Calculated properties

## Rh (rhodium) in Fm-3m, cubic, iridium atoms randomly occupying rhodium lattice sites, 25.0 per 100 lattice sites, atoms at rest, averaged over directions
r²SCAN + Kubo-Greenwood on PBEsol geometries results
remark: spin-orbit coupling, which is left out, would probably raise it
ρ_res: 3.2 micro-ohm cm
concentration-normalised residual resistivity of the defects: 0.13 μΩ cm per % of sites

## Al (aluminum) in Fm-3m, cubic, argon atoms randomly occupying aluminum lattice sites, 5.8 per 100 lattice sites, atoms at rest, averaged over directions
LDA + Kubo-Greenwood on PBEsol geometries results
remark: the lattice partly rebuilt itself on relaxing; a cell changed shape, which a film might not allow
ρ_res: 32.8 micro-ohm cm
concentration-normalised residual resistivity of the defects: 5.7 μΩ cm per % of sites

## NiAl (nickel monoaluminide) in Pm-3m, cubic, sulfur atoms randomly occupying aluminum lattice sites, 6.1 per 100 lattice sites, or 12% of the Al sites, atoms at rest, averaged over directions
LDA + Kubo-Greenwood on PBEsol geometries results
remark: many defects may have changed form on relaxing; not fully relaxed
ρ_res: 53.6 micro-ohm cm
concentration-normalised residual resistivity of the defects: 8.7 μΩ cm per % of sites

## CoSi (cobalt monosilicide) in P213, cubic, randomly located nitrogen interstitial defects (N_i), 3.1 per 100 lattice sites, begun with parallel moments, atoms at rest, averaged over directions, two spin channels in parallel
LDA + Kubo-Greenwood on PBEsol geometries results
remark: not checked against measurements; spin mixing could raise it; unreliable and perhaps mostly an artifact, as the method gives even the perfect crystal a sizable resistivity; the host has few or slow carriers, so it may be off severalfold
ρ_res: 379 micro-ohm cm
concentration-normalised residual resistivity of the defects: 120 μΩ cm per % of sites

## RuAl (ruthenium aluminide) in Pm-3m, cubic, vanadium atoms randomly occupying aluminum lattice sites, 2.8 per 100 lattice sites, or 6% of the Al sites, atoms at rest, averaged over directions
LDA + Kubo-Greenwood on PBEsol geometries results
ρ_res: 12.0 micro-ohm cm
concentration-normalised residual resistivity of the defects: 4.2 μΩ cm per % of sites

## non-crystalline Co50Ta50, melt-quenched, begun with parallel moments, atoms at rest, two spin channels in parallel
LDA + Kubo-Greenwood on PBEsol geometries results
remark: the same calculation in PBEsol missed its lab check on glasses; spin mixing could raise it; a learned potential made the glass
residual dc resistivity: 139 micro-ohm cm

## AlIr in Pm-3m, cubic, silicon atoms randomly occupying aluminum lattice sites, 11.8 per 100 lattice sites, or 24% of the Al sites, atoms at rest, averaged over directions
PBEsol + Kubo-Greenwood results
remark: over 15% unsure, as the sampled cells differ; the extrapolation to zero broadening is over 20% unsure; may be somewhat high, as the method gives the perfect crystal a resistivity too; a cell changed shape, which a film might not allow
ρ_res: 8.1 micro-ohm cm
concentration-normalised residual resistivity of the defects: 0.69 μΩ cm per % of sites

## Al3Sc (scandium trialuminide) in Pm-3m, cubic, tungsten atoms randomly occupying aluminum lattice sites, 12.0 per 100 lattice sites, or 16% of the Al sites, atoms at rest, averaged over directions
r²SCAN + Kubo-Greenwood on PBEsol geometries results
ρ_res: 167 micro-ohm cm
concentration-normalised residual resistivity of the defects: 14 μΩ cm per % of sites

## Ru in P63/mmc, randomly placed Ir atoms on Ru sites, 25.0 per 100 lattice sites, atoms at rest, averaged over directions
PBEsol + Kubo-Greenwood results
remark: the extrapolation to zero broadening is over 20% unsure; spin-orbit coupling, which is left out, would probably raise it
ρ_res: 3.8 micro-ohm cm
concentration-normalised residual resistivity of the defects: 0.15 μΩ cm per % of sites

## AlSc2 in P63/mmc, hexagonal, random vacancies on the Sc sublattice, 5.9 per 100 lattice sites, or 9% of the Sc sites, atoms at rest, averaged over directions
PBEsol + Kubo-Greenwood results
remark: many defects may have changed form on relaxing
ρ_res: 163 micro-ohm cm
concentration-normalised residual resistivity of the defects: 28 μΩ cm per % of sites

## Al3Ti (titanium trialuminide) in I4/mmm, tetragonal, antisite mixing between the sublattices, D022 structure, long-range order parameter 0.50, where 1 is ordered and 0 random, begun with parallel moments, atoms at rest, averaged over directions, two spin channels in parallel
LDA + Kubo-Greenwood on PBEsol geometries results
remark: not checked against measurements; spin mixing could raise it; a cell changed shape, which a film might not allow; relaxed without spin
ρ_res: 145 micro-ohm cm

## Nb in Im-3m, randomly placed interstitial N atoms, 6.0 per 100 lattice sites, atoms at rest, averaged over directions
PBEsol + Kubo-Greenwood results
remark: not checked against measurements
ρ_res: 27.0 micro-ohm cm
concentration-normalised residual resistivity of the defects: 4.5 μΩ cm per % of sites

## TiSi2 in Fddd, randomly placed Nb atoms on Ti sites, 2.9 per 100 lattice sites, or 9% of the Ti sites, atoms at rest, averaged over directions
PBEsol + Kubo-Greenwood results
remark: the extrapolation to zero broadening is over 20% unsure; may be somewhat high, as the method gives the perfect crystal a resistivity too
ρ_res: 6.0 micro-ohm cm
concentration-normalised residual resistivity of the defects: 2.1 μΩ cm per % of sites

## CuAl2 (copper dialuminide) in I4/mcm, tetragonal, gallium atoms randomly occupying aluminum lattice sites, 24.8 per 100 lattice sites, or 37% of the Al sites, atoms at rest, averaged over directions
r²SCAN + Kubo-Greenwood on PBEsol geometries results
remark: may be somewhat high, as the method gives the perfect crystal a resistivity too
ρ_res: 4.7 micro-ohm cm
concentration-normalised residual resistivity of the defects: 0.19 μΩ cm per % of sites

## NiSi2 (nickel disilicide) in Fm-3m, cubic, cobalt atoms randomly occupying nickel lattice sites, 2.9 per 100 lattice sites, or 9% of the Ni sites, atoms at rest, averaged over directions
LDA + Kubo-Greenwood on PBEsol geometries results
remark: over 15% unsure, as the sampled cells differ; the extrapolation to zero broadening is over 20% unsure; may be somewhat high, as the method gives the perfect crystal a resistivity too
ρ_res: 4.7 micro-ohm cm
concentration-normalised residual resistivity of the defects: 1.6 μΩ cm per % of sites

## Ir (iridium) in Fm-3m, cubic, germanium atoms randomly occupying iridium lattice sites, 5.8 per 100 lattice sites, atoms at rest, averaged over directions
LDA + Kubo-Greenwood on PBEsol geometries results
ρ_res: 25.2 micro-ohm cm
concentration-normalised residual resistivity of the defects: 4.4 μΩ cm per % of sites